CoZn [P6/mmm] / PET-OMat-S (machine-learned potential) / elastic constant C44 34.93 GPa / ν (Hill average) 0.297 / polycrystalline longitudinal elastic wave velocity vl 4.951 km/s / shear sound speed (polycrystalline) 2.659 km/s / θD^el 362.3 K